According to r²SCAN, YAg2Au8 (C2/m) has a colour CIELAB (L*) of 85, a colour CIELAB (a*) of -1, a colour CIELAB (b*) of 16 and a colour CIELAB (C*) of 16.
According to r²SCAN, Ba2AuGa3Ge4 (P-4m2) has an absorption of a small sphere in water (400 to 700 nm) of 13 μm²/μm³ and an absorption of a small sphere in water (700 to 1350 nm) of 5.2 μm²/μm³.